DFT results

- gaseous SiMe(NCO), name: (isocyanato)(methyl)silicon: binary-encounter-Bethe (BEB) theory on Hartree-Fock orbitals with an ωB97M-V threshold (remark: not checked against measurements) total EI cross section (70 eV) 10.1 Å², total EI cross section (100 eV) 9.91 Å², total EI cross section (200 eV) 7.94 Å², total EI cross section (500 eV) 4.70 Å², total EI cross section (1000 eV) 2.86 Å²